r2SCAN+rVV10 with HSE06 band edges predicts that CdZnTe₂ (#8) has a p-type pinning energy E_pin(p) − E_VBM of -0.45 eV and an n-type doping limit (E_CBM − EF) of 0.10 eV.